DFT results

CdYZn4 (P6/mmm) was studied in WC, where its computed band gap equals 0.0 eV.